With DFT-r2SCAN, we obtain for S diffusion along the Σ5 (310)[001] symmetric tilt grain boundary in fcc Cu (remark: this method missed its lab check) an E_segr vs the solute in its ground-state site in bulk Cu (<0 = bound) of -1.03 eV.